Computed values

Crystal  Space group  System  Functional  Remark  Result
barium lanthanum titanium oxide BaLaTi2O6  P4/mmm  neutral N_i, 30-atom simulation cell  DFT-HSE06  -  mean density of states in a window of roughly ±0.4 eV centred on E_F 0.173 states/eV per atom
Ag-Cu compound AgCu2  P-3m1  Au_Ag, on 1 of 9 sublattice sites  DFT-r2SCAN  -  energy of substitution -0.34 eV
Cd2Zn2S3Te  R3m  -  B3LYP  -  computed largest E_g near the Fermi energy 0.834 eV; computed energy of the lowest unoccupied state relative to the highest occupied state 0.834 eV
Y-Sc-Zn-In compound YScZnIn  F-43m  (110) face, 5.0-Å-thick slab  DFT-HSE06  -  computed E_g 0.00 eV
potassium lithium arsenide KLi2As  Pmmn  (100) face, 8.9-Å-thick slab  DFT-PBEsol  -  ionization potential 3.53 eV
CaCu4Zn4  I4/m  (100) surface, 8.2 Å film  DFT-HSE06  doubtful: the cells may differ in a second way, such as a distortion that only some of them made, so their differences needn't come from the stated change  work function φ 3.68 eV
Sr-Pt-Ga compound SrPt3Ga2  P6/mmm  neutral Ga_Pt, vs. pure elements, 36 atoms/cell  MACE-MPA-0 (machine-learned potential)  -  defect formation enthalpy ΔH_f 1.21 eV
CsClF6  R-3m  -  PET-MAD-S 1.6 (machine-learned potential)  -  bulk modulus 13 GPa